Compound & Symmetry & Method & Theoretical band gap [eV] \\
\hline
Mg$_6$NiGa$_2$ & P-62m & HSE06 & 0.0 \\